First-principles data

[HSE06 hybrid DFT] cubic diamond (C), substitutional Li, with the pure elements as reservoirs (remark: not checked against measurements): defect formation energy E^f for a mid-gap Fermi level = 8.38 eV, equilibrium charge state for a mid-gap Fermi level = -1 e, formation energy in the +1 charge state with the Fermi level at the valence band maximum = 7.72 eV, formation energy in the 0 charge state with the Fermi level at the valence band maximum = 8.64 eV, formation energy in the -1 charge state with the Fermi level at the valence band maximum = 11.03 eV, formation energy in the -2 charge state with the Fermi level at the valence band maximum = 14.33 eV
[r2SCAN with HSE06 band edges] normal spinel MgAl2O4, Mo incorporated on the Mg sublattice, in the growth that favours it most, with chemical potentials relative to the elements of 0 eV for Mo and -3.05 eV for Mg (remark: not checked against measurements): defect formation energy E^f for a mid-gap Fermi level = 2.32 eV
[rev-vdW-DF2 with HSE06 band edges] polar orthorhombic ZrO2, Sb incorporated on the Zr sublattice, with the pure elements as reservoirs (remark: not checked against measurements): defect formation energy E^f for a mid-gap Fermi level = 7.25 eV, equilibrium charge state for a mid-gap Fermi level = 1 e
[rev-vdW-DF2 with HSE06 band edges] Pb2ZrTiO6 (R3m), Y on Pb's site, on the 3a site with 9 O neighbours at a mean 2.77 Å, with the pure elements as reservoirs (remark: not checked against measurements): defect formation energy E^f for a mid-gap Fermi level = -5.37 eV, equilibrium charge state for a mid-gap Fermi level = 1 e
[rev-vdW-DF2 with HSE06 band edges] wurtzite ZnO (P6_3mc), Ir incorporated on the Zn sublattice, with the pure elements as reservoirs (remark: not checked against measurements): defect formation energy E^f for a mid-gap Fermi level = 4.34 eV, equilibrium charge state for a mid-gap Fermi level = 2 e
[HSE06 hybrid DFT] macedonite (PbTiO3), Cr at an interstitial site, with the pure elements as reservoirs (remark: a lower state may be missing; a hybrid suits this metal reservoir poorly; not checked against measurements): defect formation energy E^f for a mid-gap Fermi level = -0.50 eV, equilibrium charge state for a mid-gap Fermi level = 2 e, formation energy in the +3 charge state with the Fermi level at the valence band maximum = -4.48 eV, formation energy in the +2 charge state with the Fermi level at the valence band maximum = -3.65 eV, formation energy in the +1 charge state with the Fermi level at the valence band maximum = -0.84 eV, formation energy in the 0 charge state with the Fermi level at the valence band maximum = 2.07 eV
[HSE06 hybrid DFT] 2H-WS2, Ru at an interstitial site, with the pure elements as reservoirs (remark: a lower state may be missing; a hybrid suits this metal reservoir poorly; not checked against measurements): defect formation energy E^f for a mid-gap Fermi level = 3.07 eV, equilibrium charge state for a mid-gap Fermi level = 0.00 e, formation energy in the +2 charge state with the Fermi level at the valence band maximum = 2.29 eV, formation energy in the +1 charge state with the Fermi level at the valence band maximum = 2.58 eV, formation energy in the 0 charge state with the Fermi level at the valence band maximum = 3.07 eV, formation energy in the -1 charge state with the Fermi level at the valence band maximum = 4.03 eV
[r2SCAN with HSE06 band edges] HfO2 (P4_2/nmc), Na at an interstitial site, with the pure elements as reservoirs (remark: a lower state may be missing; not checked against measurements): defect formation energy E^f for a mid-gap Fermi level = 1.64 eV, equilibrium charge state for a mid-gap Fermi level = 1 e